First-principles data

| Compound | Symmetry | Theory | Remark | Energy of mixing from Sc2Zr3Ti3P4 and Sc2Ti3Mn3P4 in the Pmm2 structure [meV/atom] |
|---|---|---|---|---|
| MnTi3Zr2Sc2P4 | Cmm2, No. 35 | r2SCAN+rVV10 | doubtful: it includes the strain energy of another functional's geometry | -14.42 |